DFT results

compound	space group	method	formation energy [eV per atom]
YTiB4	P6/mmm, hexagonal	DFT (r2SCAN)	-0.84